With DD-PBE0 on HSE06 geometries, we obtain for the Pt_Si–Te_Si complex in Si (charge +1, spin 1/2, about Cs symmetry, nucleus: Si with 4 Si at 2.35 to 2.36 Å, 5.88 Å from the atom with the most spin, mean of 2 alike) (remark: the isotropic part lacks core polarization) an A_iso(²⁹Si) of -22.9 MHz and a ²⁹Si dipolar hyperfine coupling T (A∥ = a_iso + 2T) of -4.10 MHz.